Simulation summary

| Compound | Case | Functional | Remark | Work function of the bare surface [eV] |
|---|---|---|---|---|
| bare Ir(111) | ordered monolayer of the carboxylic acid C3H6O2 (R-COOH → RCOO* + ½ H2, R = ethyl), 3.93 molecules per nm², 1 per cell | r²SCAN+rVV10 on rev-vdW-DF2 geometries | not checked against measurements | 5.64 |